Relaxed structures from a DFT study of the etch step (*O)SiF3 + HCl(g) → *OH + SiClF3(g) (HCl breaking the last Si-O back bond; once the site has reacted with 2 HF) on amorphous SiO2 with 1.4 free OH per nm²

They can include metastable forms, forms that only their symmetry keeps from distorting, and reference structures, such as a clean host or a free molecule. Many lattices were held, and may come from another functional. Learned potentials proposed many of the starting structures, and made any amorphous part.

A slab (1 Cl, 3 F, 10 H, 57 O and 29 Si atoms), relaxed in r2SCAN+rVV10 with the first 34 atoms held:
100
Lattice="12.0481 0 0 -0.1842 12.0409 0 0 0 25" pbc="T T F"
H 6.495 8.504 6
H 1.397 2.37 6.221
H 5.891 4.253 6.189
H 11.44 11.547 6.235
O 0.269 11.591 6.618
O 0.771 2.226 6.933
O 8.161 3.645 7.092
H 10.633 4.226 7.212
Si 6.606 3.958 7.436
Si 6.571 8.685 7.449
Si 0.771 0.764 7.654
O 7.192 10.182 7.744
H 2.94 4.14 7.884
Si 9.444 3.98 8.027
O 5.941 2.668 8.148
O 7.549 7.546 8.092
O 5.076 8.57 8.086
O 2.237 0.405 8.21
O 6.488 5.182 8.481
O 9.145 0.083 8.704
O 11.695 0.874 8.784
O 9.067 5.368 8.81
O 3.884 10.753 8.875
O 9.703 2.679 8.951
Si 7.654 6.183 8.968
Si 7.948 10.878 9.001
Si 3.326 0.06 9.347
Si 10.2 1.178 9.301
Si 4.285 9.267 9.312
O 8.806 9.659 9.647
O 2.968 8.441 9.835
O 6.863 11.426 10.101
O 5.329 9.28 10.562
O 2.308 11.819 10.685
Si 2.921 4.273 9.36
O 2.94 5.871 9.496
O 4.484 1.152 9.654
Si 5.335 2.527 9.659
O 4.303 3.714 9.993
O 1.702 3.599 10.233
O 7.335 6.477 10.506
Si 2.851 7.028 10.593
O 6.51 2.683 10.79
O 10.341 1.058 10.886
Si 9.212 9.521 11.237
O 1.42 6.817 11.341
O 4.163 7.025 11.564
O 9.064 3.21 11.733
O 9.057 7.995 11.724
O 10.658 10.093 11.668
Si 7.082 11.545 11.679
Si 1.304 3.275 11.791
O 11.738 3.07 11.928
Si 5.048 8.36 11.912
O 7.937 0.933 12.034
Si 10.366 2.219 12.011
Si 7.594 2.518 11.982
Si 7.748 7.058 11.952
O 8.121 10.384 12.049
Si 2.067 0.259 12.189
O 2.068 1.906 12.263
O 6.476 7.901 12.521
O 0.366 11.841 12.547
O 5.783 11.536 12.632
O 1.686 4.597 12.703
H 8.684 5.164 12.667
Si 1.221 6.172 12.823
O 4.142 9.237 12.905
O 8.104 5.871 12.981
Si 11.403 10.655 13.009
O 2.905 11.606 13.257
O 10.16 1.435 13.389
O 7.161 2.96 13.473
O 11.784 6.217 13.509
O 0.282 9.435 13.549
O 2.038 7.258 13.742
Si 3.619 10.32 13.979
O 10.288 11.169 14.125
Si 9.299 0.308 14.258
O 7.725 11.397 14.337
Si 6.105 11.691 14.253
Si 1.32 8.562 14.453
O 6.084 1.122 14.883
O 2.512 9.561 14.914
O 4.914 10.771 14.873
Si 7.272 2.245 14.959
F 9.296 4.369 14.978
Si 11.585 6.523 15.122
O 8.682 1.473 15.284
O 9.999 6.783 15.407
O 0.357 7.859 15.568
F 7.47 6.163 15.662
H 11.883 4.39 15.794
Si 8.933 5.648 15.837
O 0.103 5.289 16.001
O 7.018 3.324 16.127
H 6.21 3.845 16.098
H 9.712 8.901 16.221
Cl 9.309 9.742 17.103
F 9.125 5.265 17.342

A slab (1 Cl, 3 F, 10 H, 57 O and 29 Si atoms), relaxed in r2SCAN+rVV10 with the first 34 atoms held:
100
Lattice="12.0481 0 0 -0.1842 12.0409 0 0 0 25" pbc="T T F"
H 6.495 8.504 6
H 1.397 2.37 6.221
H 5.891 4.253 6.189
H 11.44 11.547 6.235
O 0.269 11.591 6.618
O 0.771 2.226 6.933
O 8.161 3.645 7.092
H 10.633 4.226 7.212
Si 6.606 3.958 7.436
Si 6.571 8.685 7.449
Si 0.771 0.764 7.654
O 7.192 10.182 7.744
H 2.94 4.14 7.884
Si 9.444 3.98 8.027
O 5.941 2.668 8.148
O 7.549 7.546 8.092
O 5.076 8.57 8.086
O 2.237 0.405 8.21
O 6.488 5.182 8.481
O 9.145 0.083 8.704
O 11.695 0.874 8.784
O 9.067 5.368 8.81
O 3.884 10.753 8.875
O 9.703 2.679 8.951
Si 7.654 6.183 8.968
Si 7.948 10.878 9.001
Si 3.326 0.06 9.347
Si 10.2 1.178 9.301
Si 4.285 9.267 9.312
O 8.806 9.659 9.647
O 2.968 8.441 9.835
O 6.863 11.426 10.101
O 5.329 9.28 10.562
O 2.308 11.819 10.685
Si 2.922 4.268 9.36
O 2.915 5.867 9.5
O 4.482 1.156 9.657
Si 5.34 2.53 9.664
O 4.309 3.721 9.991
O 1.709 3.58 10.232
O 7.356 6.456 10.519
Si 2.836 7.027 10.594
O 6.513 2.683 10.801
O 10.333 1.044 10.883
Si 9.231 9.52 11.233
O 1.409 6.817 11.357
O 4.151 7.021 11.559
O 9.07 3.197 11.746
O 9.05 7.998 11.732
O 10.691 10.053 11.679
Si 7.093 11.543 11.677
Si 1.306 3.262 11.79
O 11.741 3.061 11.919
Si 5.02 8.367 11.903
Si 10.37 2.206 12.009
Si 7.59 2.531 12.007
Si 7.723 7.085 11.958
O 8.173 10.419 12.042
O 7.912 0.938 12.073
Si 2.08 0.248 12.197
O 2.06 1.891 12.269
O 6.456 7.944 12.487
O 5.8 11.469 12.628
O 0.395 11.79 12.573
O 1.699 4.585 12.695
Si 1.248 6.157 12.84
H 8.601 5.234 12.915
O 4.101 9.234 12.889
Si 11.416 10.621 13.031
O 8 5.968 13.087
O 2.931 11.617 13.264
O 10.195 1.391 13.373
O 7.181 3.002 13.497
O 11.831 6.184 13.581
O 0.252 9.38 13.614
O 2.078 7.25 13.734
Si 3.634 10.323 13.98
O 10.29 11.133 14.143
Si 9.3 0.292 14.241
Si 6.126 11.654 14.245
O 7.744 11.357 14.35
Si 1.368 8.541 14.47
O 6.095 1.091 14.827
O 2.527 9.571 14.921
O 4.939 10.734 14.872
Si 7.249 2.24 14.971
H 9.921 8.198 15.092
O 8.683 1.464 15.244
Si 11.556 6.584 15.152
O 10.007 7.237 15.205
F 9.022 5.115 15.349
Cl 7.59 8.362 15.366
O 0.476 7.802 15.622
Si 8.344 6.492 15.883
F 6.867 5.835 15.993
H 6.807 4.148 16.1
O 6.903 3.189 16.192
H 10.98 4.706 16.209
O 11.684 5.359 16.166
F 8.814 6.588 17.389

A slab (1 Cl, 3 F, 10 H, 57 O and 29 Si atoms), relaxed in r2SCAN+rVV10 with the first 34 atoms held:
100
Lattice="12.0481 0 0 -0.1842 12.0409 0 0 0 25" pbc="T T F"
H 6.495 8.504 6
H 1.397 2.37 6.221
H 5.891 4.253 6.189
H 11.44 11.547 6.235
O 0.269 11.591 6.618
O 0.771 2.226 6.933
O 8.161 3.645 7.092
H 10.633 4.226 7.212
Si 6.606 3.958 7.436
Si 6.571 8.685 7.449
Si 0.771 0.764 7.654
O 7.192 10.182 7.744
H 2.94 4.14 7.884
Si 9.444 3.98 8.027
O 5.941 2.668 8.148
O 7.549 7.546 8.092
O 5.076 8.57 8.086
O 2.237 0.405 8.21
O 6.488 5.182 8.481
O 9.145 0.083 8.704
O 11.695 0.874 8.784
O 9.067 5.368 8.81
O 3.884 10.753 8.875
O 9.703 2.679 8.951
Si 7.654 6.183 8.968
Si 7.948 10.878 9.001
Si 3.326 0.06 9.347
Si 10.2 1.178 9.301
Si 4.285 9.267 9.312
O 8.806 9.659 9.647
O 2.968 8.441 9.835
O 6.863 11.426 10.101
O 5.329 9.28 10.562
O 2.308 11.819 10.685
Si 2.923 4.27 9.36
O 2.92 5.868 9.497
O 4.482 1.155 9.656
Si 5.34 2.528 9.663
O 4.31 3.72 9.991
O 1.711 3.584 10.234
O 7.343 6.473 10.509
Si 2.837 7.027 10.592
O 6.513 2.674 10.799
O 10.327 1.043 10.884
Si 9.227 9.516 11.235
O 1.407 6.817 11.349
O 4.153 7.019 11.557
O 9.066 3.195 11.749
O 9.045 7.996 11.74
O 10.686 10.052 11.68
Si 7.091 11.542 11.677
Si 1.303 3.266 11.791
O 11.736 3.062 11.913
Si 5.023 8.364 11.903
Si 10.368 2.205 12.009
Si 7.586 2.53 12.009
Si 7.721 7.072 11.958
O 8.169 10.417 12.045
O 7.911 0.936 12.086
Si 2.077 0.25 12.196
O 2.056 1.894 12.269
O 6.456 7.935 12.498
O 5.797 11.466 12.627
O 0.392 11.792 12.572
O 1.682 4.591 12.699
Si 1.237 6.167 12.835
H 8.625 5.217 12.854
O 4.103 9.233 12.887
O 7.996 5.921 13.045
Si 11.41 10.626 13.031
O 2.93 11.617 13.262
O 10.196 1.398 13.378
O 7.166 3.006 13.493
O 11.816 6.215 13.566
O 0.246 9.387 13.62
O 2.074 7.258 13.726
Si 3.632 10.322 13.977
O 10.279 11.138 14.137
Si 9.288 0.299 14.236
Si 6.121 11.65 14.244
O 7.738 11.352 14.361
Si 1.366 8.545 14.47
O 6.077 1.088 14.818
O 2.525 9.574 14.919
O 4.939 10.726 14.871
Si 7.22 2.244 14.966
H 9.892 8.197 15.016
Si 11.535 6.612 15.14
O 8.662 1.478 15.23
O 9.994 7.255 15.214
F 8.923 5.16 15.492
Cl 7.456 8.201 15.465
O 0.481 7.805 15.624
H 10.994 4.676 16.127
O 11.663 5.366 16.131
O 6.811 3.164 16.188
Si 8.37 6.51 16.176
H 6.91 4.121 16.267
F 7.004 5.809 16.69
F 9.122 6.757 17.54

A slab (1 Cl, 3 F, 10 H, 57 O and 29 Si atoms), relaxed in r2SCAN+rVV10 with the first 34 atoms held:
100
Lattice="12.0481 0 0 -0.1842 12.0409 0 0 0 25" pbc="T T F"
H 6.495 8.504 6
H 1.397 2.37 6.221
H 5.891 4.253 6.189
H 11.44 11.547 6.235
O 0.269 11.591 6.618
O 0.771 2.226 6.933
O 8.161 3.645 7.092
H 10.633 4.226 7.212
Si 6.606 3.958 7.436
Si 6.571 8.685 7.449
Si 0.771 0.764 7.654
O 7.192 10.182 7.744
H 2.94 4.14 7.884
Si 9.444 3.98 8.027
O 5.941 2.668 8.148
O 7.549 7.546 8.092
O 5.076 8.57 8.086
O 2.237 0.405 8.21
O 6.488 5.182 8.481
O 9.145 0.083 8.704
O 11.695 0.874 8.784
O 9.067 5.368 8.81
O 3.884 10.753 8.875
O 9.703 2.679 8.951
Si 7.654 6.183 8.968
Si 7.948 10.878 9.001
Si 3.326 0.06 9.347
Si 10.2 1.178 9.301
Si 4.285 9.267 9.312
O 8.806 9.659 9.647
O 2.968 8.441 9.835
O 6.863 11.426 10.101
O 5.329 9.28 10.562
O 2.308 11.819 10.685
Si 2.926 4.28 9.359
O 2.949 5.878 9.495
O 4.485 1.153 9.655
Si 5.335 2.529 9.658
O 4.308 3.719 9.991
O 1.71 3.608 10.231
O 7.34 6.479 10.505
Si 2.838 7.03 10.596
O 6.514 2.69 10.787
O 10.35 1.054 10.882
Si 9.192 9.524 11.248
O 1.409 6.816 11.338
O 4.143 7.039 11.577
O 9.08 3.222 11.704
O 10.639 10.072 11.705
Si 7.078 11.561 11.679
Si 1.311 3.289 11.792
O 9.028 7.996 11.776
O 11.746 3.082 11.904
Si 5.025 8.374 11.915
O 7.959 0.941 12.004
Si 10.381 2.23 11.991
Si 7.615 2.524 11.961
Si 7.704 7.046 11.963
O 8.093 10.379 12.053
Si 2.062 0.268 12.188
O 2.068 1.913 12.256
O 6.445 7.898 12.518
O 0.357 11.851 12.53
O 5.787 11.595 12.645
O 1.684 4.608 12.705
H 8.618 5.158 12.727
Si 1.215 6.182 12.833
O 4.154 9.275 12.913
O 8.033 5.872 13.014
Si 11.416 10.658 13.024
O 2.893 11.621 13.267
O 10.168 1.455 13.371
O 7.214 2.971 13.46
O 11.773 6.24 13.48
O 0.332 9.456 13.536
H 9.671 7.833 13.634
O 2.06 7.266 13.728
Si 3.627 10.349 13.994
O 10.312 11.192 14.145
Si 9.328 0.334 14.256
O 7.745 11.437 14.331
Si 6.122 11.743 14.266
Si 1.349 8.561 14.457
O 9.903 7.761 14.57
O 6.137 1.168 14.926
Si 11.227 6.888 14.91
O 2.54 9.561 14.931
O 4.923 10.825 14.879
Si 7.33 2.289 14.961
F 7.252 8.628 15.162
O 8.732 1.496 15.293
O 0.36 7.848 15.533
H 6.854 4.301 15.803
O 10.914 5.748 16.003
O 7.133 3.424 16.077
H 10.006 5.445 16.089
F 7.879 6.357 16.186
Si 7.58 7.876 16.493
F 6.27 7.888 17.356
Cl 9.064 8.721 17.521

A slab (1 Cl, 3 F, 10 H, 57 O and 29 Si atoms), relaxed in r2SCAN+rVV10 with the first 34 atoms held:
100
Lattice="12.0481 0 0 -0.1842 12.0409 0 0 0 25" pbc="T T F"
H 6.495 8.504 6
H 1.397 2.37 6.221
H 5.891 4.253 6.189
H 11.44 11.547 6.235
O 0.269 11.591 6.618
O 0.771 2.226 6.933
O 8.161 3.645 7.092
H 10.633 4.226 7.212
Si 6.606 3.958 7.436
Si 6.571 8.685 7.449
Si 0.771 0.764 7.654
O 7.192 10.182 7.744
H 2.94 4.14 7.884
Si 9.444 3.98 8.027
O 5.941 2.668 8.148
O 7.549 7.546 8.092
O 5.076 8.57 8.086
O 2.237 0.405 8.21
O 6.488 5.182 8.481
O 9.145 0.083 8.704
O 11.695 0.874 8.784
O 9.067 5.368 8.81
O 3.884 10.753 8.875
O 9.703 2.679 8.951
Si 7.654 6.183 8.968
Si 7.948 10.878 9.001
Si 3.326 0.06 9.347
Si 10.2 1.178 9.301
Si 4.285 9.267 9.312
O 8.806 9.659 9.647
O 2.968 8.441 9.835
O 6.863 11.426 10.101
O 5.329 9.28 10.562
O 2.308 11.819 10.685
Si 2.929 4.274 9.36
O 2.945 5.872 9.497
O 4.483 1.152 9.655
Si 5.338 2.526 9.655
O 4.311 3.715 9.995
O 1.713 3.599 10.235
O 7.346 6.449 10.516
Si 2.843 7.029 10.593
O 6.531 2.677 10.763
O 10.343 1.047 10.885
Si 9.213 9.516 11.239
O 1.412 6.814 11.34
O 4.146 7.033 11.574
O 9.087 3.205 11.735
O 9.042 7.99 11.724
O 10.67 10.065 11.665
Si 7.094 11.551 11.68
Si 1.312 3.274 11.792
O 11.748 3.068 11.916
Si 5.031 8.369 11.911
O 7.945 0.942 12.043
Si 10.384 2.206 12.011
Si 7.608 2.527 11.96
Si 7.729 7.063 11.957
O 8.135 10.395 12.055
Si 2.069 0.258 12.191
O 2.071 1.903 12.265
O 6.458 7.913 12.5
O 0.372 11.826 12.544
O 5.803 11.54 12.645
O 1.688 4.596 12.705
H 8.618 5.196 12.788
Si 1.228 6.17 12.825
O 4.144 9.254 12.912
Si 11.406 10.642 13.006
O 8.034 5.917 13.054
O 2.908 11.615 13.264
O 10.212 1.424 13.393
O 7.148 3.017 13.425
O 11.787 6.214 13.505
O 0.293 9.427 13.557
O 2.053 7.258 13.731
Si 3.632 10.337 13.989
O 10.281 11.154 14.109
Si 9.317 0.328 14.282
Si 6.12 11.718 14.265
O 7.739 11.42 14.377
Si 1.346 8.56 14.453
O 6.088 1.158 14.871
Si 7.239 2.314 14.916
O 9.921 7.374 14.929
O 2.53 9.562 14.923
O 4.926 10.795 14.882
Si 11.399 6.704 15.026
F 7.532 8.393 14.997
O 8.672 1.568 15.208
O 0.394 7.838 15.568
Si 8.595 7.561 15.779
H 7.103 4.326 15.91
H 11.004 4.651 15.878
O 6.919 3.393 16.054
O 11.416 5.491 16.089
F 7.958 6.183 16.199
F 8.906 8.345 17.114
H 9.713 10.319 17.181
Cl 9.703 11.602 17.241

A slab (1 Cl, 3 F, 10 H, 57 O and 29 Si atoms), relaxed in r2SCAN+rVV10 with the first 34 atoms held:
100
Lattice="12.0481 0 0 -0.1842 12.0409 0 0 0 25" pbc="T T F"
H 6.495 8.504 6
H 1.397 2.37 6.221
H 5.891 4.253 6.189
H 11.44 11.547 6.235
O 0.269 11.591 6.618
O 0.771 2.226 6.933
O 8.161 3.645 7.092
H 10.633 4.226 7.212
Si 6.606 3.958 7.436
Si 6.571 8.685 7.449
Si 0.771 0.764 7.654
O 7.192 10.182 7.744
H 2.94 4.14 7.884
Si 9.444 3.98 8.027
O 5.941 2.668 8.148
O 7.549 7.546 8.092
O 5.076 8.57 8.086
O 2.237 0.405 8.21
O 6.488 5.182 8.481
O 9.145 0.083 8.704
O 11.695 0.874 8.784
O 9.067 5.368 8.81
O 3.884 10.753 8.875
O 9.703 2.679 8.951
Si 7.654 6.183 8.968
Si 7.948 10.878 9.001
Si 3.326 0.06 9.347
Si 10.2 1.178 9.301
Si 4.285 9.267 9.312
O 8.806 9.659 9.647
O 2.968 8.441 9.835
O 6.863 11.426 10.101
O 5.329 9.28 10.562
O 2.308 11.819 10.685
Si 2.93 4.273 9.36
O 2.946 5.871 9.497
O 4.483 1.152 9.655
Si 5.338 2.525 9.654
O 4.312 3.715 9.996
O 1.714 3.596 10.233
O 7.345 6.453 10.516
Si 2.845 7.028 10.593
O 6.537 2.676 10.755
O 10.34 1.046 10.885
Si 9.215 9.516 11.238
O 1.414 6.812 11.339
O 4.149 7.032 11.572
O 9.09 3.203 11.743
O 9.041 7.991 11.726
O 10.674 10.062 11.658
Si 7.095 11.552 11.681
Si 1.315 3.271 11.791
O 11.752 3.064 11.917
Si 5.031 8.37 11.911
Si 10.387 2.203 12.015
Si 7.607 2.529 11.958
Si 7.727 7.065 11.959
O 7.941 0.943 12.05
O 8.142 10.4 12.055
Si 2.07 0.256 12.191
O 2.074 1.901 12.265
O 6.459 7.917 12.503
O 0.372 11.826 12.542
O 5.805 11.53 12.646
O 1.695 4.593 12.702
H 8.622 5.202 12.791
Si 1.232 6.166 12.824
O 4.14 9.252 12.911
Si 11.406 10.64 13.001
O 8.025 5.915 13.053
O 2.908 11.613 13.265
O 10.22 1.417 13.397
O 7.132 3.027 13.416
O 11.791 6.204 13.502
O 0.292 9.426 13.555
O 2.053 7.255 13.732
Si 3.631 10.335 13.99
O 10.277 11.146 14.101
Si 9.316 0.327 14.285
Si 6.12 11.714 14.266
O 7.738 11.418 14.386
Si 1.343 8.557 14.45
O 6.08 1.159 14.859
Si 7.226 2.32 14.904
O 9.916 7.32 14.937
O 2.528 9.559 14.922
O 4.926 10.792 14.883
Si 11.409 6.684 15.027
F 7.546 8.385 15.042
O 8.661 1.58 15.191
O 0.387 7.836 15.563
Si 8.615 7.553 15.815
H 7.069 4.334 15.89
H 11.025 4.64 15.91
O 6.904 3.399 16.043
O 11.462 5.474 16.092
F 7.961 6.196 16.277
F 8.983 8.355 17.122
H 9.85 10.379 17.09
Cl 9.714 11.653 17.17

A slab (1 Cl, 3 F, 10 H, 57 O and 29 Si atoms), relaxed in r2SCAN+rVV10 with the first 34 atoms held:
100
Lattice="12.0481 0 0 -0.1842 12.0409 0 0 0 25" pbc="T T F"
H 6.495 8.504 6
H 1.397 2.37 6.221
H 5.891 4.253 6.189
H 11.44 11.547 6.235
O 0.269 11.591 6.618
O 0.771 2.226 6.933
O 8.161 3.645 7.092
H 10.633 4.226 7.212
Si 6.606 3.958 7.436
Si 6.571 8.685 7.449
Si 0.771 0.764 7.654
O 7.192 10.182 7.744
H 2.94 4.14 7.884
Si 9.444 3.98 8.027
O 5.941 2.668 8.148
O 7.549 7.546 8.092
O 5.076 8.57 8.086
O 2.237 0.405 8.21
O 6.488 5.182 8.481
O 9.145 0.083 8.704
O 11.695 0.874 8.784
O 9.067 5.368 8.81
O 3.884 10.753 8.875
O 9.703 2.679 8.951
Si 7.654 6.183 8.968
Si 7.948 10.878 9.001
Si 3.326 0.06 9.347
Si 10.2 1.178 9.301
Si 4.285 9.267 9.312
O 8.806 9.659 9.647
O 2.968 8.441 9.835
O 6.863 11.426 10.101
O 5.329 9.28 10.562
O 2.308 11.819 10.685
Si 2.929 4.27 9.358
O 2.941 5.868 9.498
O 4.483 1.152 9.655
Si 5.338 2.525 9.655
O 4.312 3.715 9.995
O 1.713 3.583 10.223
O 7.345 6.449 10.518
Si 2.844 7.027 10.591
O 6.534 2.677 10.76
O 10.347 1.051 10.885
Si 9.211 9.519 11.238
O 1.414 6.812 11.339
O 4.149 7.031 11.571
O 9.091 3.207 11.731
O 9.05 7.989 11.708
O 10.664 10.075 11.666
Si 7.09 11.553 11.681
Si 1.322 3.265 11.784
O 11.757 3.068 11.922
Si 5.035 8.366 11.911
O 7.945 0.942 12.043
Si 10.388 2.21 12.012
Si 7.612 2.529 11.956
Si 7.737 7.066 11.958
O 8.127 10.391 12.055
Si 2.066 0.251 12.191
O 2.075 1.895 12.263
O 6.46 7.906 12.508
O 0.369 11.823 12.548
O 5.794 11.547 12.639
O 1.728 4.586 12.683
H 8.669 5.217 12.795
Si 1.245 6.152 12.818
O 4.147 9.245 12.917
Si 11.395 10.647 13.011
O 8.066 5.926 13.056
O 2.902 11.604 13.263
O 10.204 1.431 13.395
O 7.148 3.021 13.42
O 11.817 6.152 13.524
O 0.265 9.424 13.572
O 2.044 7.254 13.733
Si 3.621 10.327 13.991
O 10.271 11.163 14.111
Si 9.305 0.332 14.277
Si 6.107 11.728 14.26
O 7.724 11.426 14.373
Si 1.318 8.549 14.455
F 8.315 8.426 14.588
O 6.083 1.171 14.865
Si 7.244 2.322 14.912
O 2.511 9.551 14.917
O 4.915 10.801 14.879
Si 11.623 6.45 15.135
O 8.666 1.563 15.215
O 10.03 6.599 15.376
O 0.366 7.814 15.566
Si 8.713 7.41 15.709
H 6.934 4.355 15.8
O 6.968 3.425 16.041
H 11.808 4.389 16.012
O 0.17 5.256 16.039
F 7.517 6.434 15.995
F 8.926 8.274 17.014
H 9.605 10.255 17.115
Cl 9.698 11.527 17.263

A slab (1 Cl, 3 F, 10 H, 57 O and 29 Si atoms), relaxed in r2SCAN+rVV10 with the first 34 atoms held:
100
Lattice="12.0481 0 0 -0.1842 12.0409 0 0 0 25" pbc="T T F"
H 6.495 8.504 6
H 1.397 2.37 6.221
H 5.891 4.253 6.189
H 11.44 11.547 6.235
O 0.269 11.591 6.618
O 0.771 2.226 6.933
O 8.161 3.645 7.092
H 10.633 4.226 7.212
Si 6.606 3.958 7.436
Si 6.571 8.685 7.449
Si 0.771 0.764 7.654
O 7.192 10.182 7.744
H 2.94 4.14 7.884
Si 9.444 3.98 8.027
O 5.941 2.668 8.148
O 7.549 7.546 8.092
O 5.076 8.57 8.086
O 2.237 0.405 8.21
O 6.488 5.182 8.481
O 9.145 0.083 8.704
O 11.695 0.874 8.784
O 9.067 5.368 8.81
O 3.884 10.753 8.875
O 9.703 2.679 8.951
Si 7.654 6.183 8.968
Si 7.948 10.878 9.001
Si 3.326 0.06 9.347
Si 10.2 1.178 9.301
Si 4.285 9.267 9.312
O 8.806 9.659 9.647
O 2.968 8.441 9.835
O 6.863 11.426 10.101
O 5.329 9.28 10.562
O 2.308 11.819 10.685
Si 2.921 4.272 9.36
O 2.936 5.87 9.497
O 4.483 1.153 9.655
Si 5.335 2.528 9.659
O 4.303 3.715 9.994
O 1.703 3.595 10.233
O 7.336 6.477 10.506
Si 2.848 7.028 10.593
O 6.51 2.684 10.789
O 10.341 1.058 10.886
Si 9.212 9.521 11.237
O 1.418 6.82 11.342
O 4.161 7.024 11.564
O 9.064 3.21 11.735
O 9.056 7.996 11.725
O 10.659 10.092 11.671
Si 7.083 11.545 11.679
Si 1.305 3.273 11.792
O 11.74 3.068 11.932
Si 5.046 8.359 11.911
O 7.935 0.934 12.034
Si 10.366 2.218 12.012
Si 7.593 2.52 11.983
Si 7.748 7.059 11.953
O 8.123 10.386 12.049
Si 2.068 0.258 12.191
O 2.071 1.905 12.267
O 6.474 7.901 12.52
O 5.782 11.533 12.63
O 0.368 11.84 12.551
O 1.689 4.596 12.7
H 8.681 5.163 12.671
Si 1.222 6.17 12.823
O 4.14 9.234 12.906
O 8.103 5.873 12.983
Si 11.403 10.654 13.012
O 2.905 11.604 13.259
O 10.16 1.432 13.389
O 7.158 2.961 13.473
O 11.785 6.215 13.509
O 0.282 9.434 13.552
O 2.039 7.255 13.742
Si 3.62 10.317 13.981
O 10.287 11.167 14.131
Si 9.298 0.308 14.258
O 7.724 11.398 14.333
Si 6.103 11.69 14.251
Si 1.321 8.559 14.454
O 6.08 1.121 14.878
O 2.513 9.557 14.916
O 4.918 10.764 14.871
Si 7.268 2.244 14.958
F 9.288 4.366 14.973
Si 11.585 6.52 15.123
O 8.679 1.474 15.281
O 9.999 6.778 15.403
O 0.359 7.856 15.569
F 7.468 6.16 15.664
H 11.876 4.389 15.801
Si 8.932 5.646 15.835
O 0.103 5.287 16.002
O 7.012 3.318 16.131
H 6.202 3.836 16.108
H 9.584 8.954 16.091
Cl 9.088 9.678 17.028
F 9.128 5.259 17.339

A slab (10 H, 57 O and 28 Si atoms), relaxed in r2SCAN+rVV10 with the first 34 atoms held:
95
Lattice="12.0481 0 0 -0.1842 12.0409 0 0 0 25" pbc="T T F"
H 6.495 8.504 6
H 1.397 2.37 6.221
H 5.891 4.253 6.189
H 11.44 11.547 6.235
O 0.269 11.591 6.618
O 0.771 2.226 6.933
O 8.161 3.645 7.092
H 10.633 4.226 7.212
Si 6.606 3.958 7.436
Si 6.571 8.685 7.449
Si 0.771 0.764 7.654
O 7.192 10.182 7.744
H 2.94 4.14 7.884
Si 9.444 3.98 8.027
O 5.941 2.668 8.148
O 7.549 7.546 8.092
O 5.076 8.57 8.086
O 2.237 0.405 8.21
O 6.488 5.182 8.481
O 9.145 0.083 8.704
O 11.695 0.874 8.784
O 9.067 5.368 8.81
O 3.884 10.753 8.875
O 9.703 2.679 8.951
Si 7.654 6.183 8.968
Si 7.948 10.878 9.001
Si 3.326 0.06 9.347
Si 10.2 1.178 9.301
Si 4.285 9.267 9.312
O 8.806 9.659 9.647
O 2.968 8.441 9.835
O 6.863 11.426 10.101
O 5.329 9.28 10.562
O 2.308 11.819 10.685
Si 2.934 4.271 9.359
O 2.952 5.87 9.493
O 4.484 1.151 9.657
Si 5.342 2.524 9.66
O 4.315 3.715 9.996
O 1.719 3.59 10.23
O 7.343 6.465 10.519
Si 2.854 7.025 10.59
O 6.524 2.666 10.783
O 10.343 1.021 10.88
Si 9.219 9.527 11.232
O 1.427 6.812 11.337
O 4.165 7.026 11.564
O 9.089 3.169 11.7
O 9.052 8.013 11.748
O 10.675 10.082 11.654
Si 7.084 11.55 11.679
Si 1.316 3.264 11.787
O 11.757 3.039 11.907
Si 5.036 8.369 11.909
Si 10.381 2.196 11.993
Si 7.616 2.535 11.974
Si 7.742 7.066 11.961
O 7.923 0.933 12.082
O 8.151 10.414 12.051
Si 2.072 0.257 12.191
O 2.085 1.9 12.267
O 6.472 7.945 12.504
O 5.788 11.507 12.637
O 0.373 11.834 12.555
O 1.693 4.586 12.696
Si 1.222 6.157 12.815
O 4.124 9.233 12.91
O 8.089 5.899 13.006
Si 11.411 10.646 12.998
O 2.899 11.6 13.267
O 10.197 1.398 13.37
O 7.167 2.989 13.458
O 11.777 6.211 13.459
O 0.276 9.416 13.543
H 8.658 6.18 13.743
O 2.044 7.236 13.74
Si 3.606 10.312 13.988
O 10.273 11.129 14.117
Si 9.293 0.294 14.216
Si 6.103 11.684 14.255
Si 1.313 8.53 14.446
O 7.723 11.368 14.369
H 9.655 8.122 14.677
O 6.101 1.126 14.869
Si 7.284 2.257 14.926
O 9.793 7.197 14.907
O 2.497 9.539 14.919
O 4.906 10.77 14.879
Si 11.336 6.66 14.986
O 8.694 1.475 15.235
O 0.317 7.816 15.528
H 6.489 4.073 15.93
H 10.707 4.757 16.017
O 11.405 5.416 16.004
O 7.095 3.346 16.094
